Crystal	System	Method	Remark	Result
Si DB backed by three Si atoms near the Si(001)/Si₂N₂O interface	1.0 Å into the Si from interface 2, total charge 0, reaction: Si-H + HF → Si-F + H2	r2SCAN+rVV10	one path at one site in one model; the bonds that change differ from those named; not checked against measurements	initial-state energy relative to the isolated neutral passivated site and gas-phase HF 0.28 eV; relative energy of the transition structure (zero: neutral passivated defect alone + gaseous HF) 1.83 eV; E_final − [E(isolated neutral passivated site) + E(HF, gas)] -0.26 eV; reaction energy from isolated reactants to isolated products -0.91 eV
a Si dangling bond (backed by two Ge and one O) near the interface of HfO2/SiO2 on Si0.75Ge0.25(001) strained to Si	0.4 Å into the Si0.75Ge0.25 from interface 4, the lower (001) face of Si0.75Ge0.25 against SiO2, total charge 0, reaction: Si-H + HF → Si-F + H2	r2SCAN+rVV10	one path at one site in one model; not checked against measurements	initial-state energy relative to the isolated neutral passivated site and gas-phase HF -1.00 eV; relative energy of the transition structure (zero: neutral passivated defect alone + gaseous HF) 0.95 eV; reaction energy from isolated reactants to isolated products -1.41 eV
SiO₂ on Si₀.₇₅Ge₀.₂₅(001) coherently strained to Si	Si dangling bond (backed by two Si and one Ge, a centre of the Pb family) near the interface, 0.9 Å into the Si0.75Ge0.25 from interface 1, total charge 0, reaction: Si-H + HF → Si-F + H2	r2SCAN+rVV10	one path at one site in one model; not checked against measurements	initial-state energy relative to the isolated neutral passivated site and gas-phase HF -0.49 eV; relative energy of the transition structure (zero: neutral passivated defect alone + gaseous HF) 1.03 eV; reaction energy from isolated reactants to isolated products -1.03 eV
•Si≡O_3 centre near the Si(001)/SiO₂ interface (model 3)	3.6 Å into the amorphous SiO2 from interface 2, total charge 0, reaction: Si-H + HF → Si-F + H2	r2SCAN+rVV10	one path at one site in one model; not checked against measurements	initial-state energy relative to the isolated neutral passivated site and gas-phase HF -0.59 eV; E_final − [E(isolated neutral passivated site) + E(HF, gas)] -1.54 eV; reaction energy from isolated reactants to isolated products -1.52 eV
near-interface Ga dangling bond with three N back-bonds at Si₃N₄ on both polar faces of GaN	0.6 Å into the GaN from interface 1, the Ga face, (0001), of GaN against Si3N4, total charge 0, reaction: among the atoms of Ga-H + HF, a step that breaks Ga-H, Ga-F, Si-F and N-H and forms Ga-F and H-H	HISS	one path at one site in one model; not checked against measurements	initial-state energy relative to the isolated neutral passivated site and gas-phase HF -0.66 eV; E_final − [E(isolated neutral passivated site) + E(HF, gas)] -0.07 eV; reaction energy from isolated reactants to isolated products -0.93 eV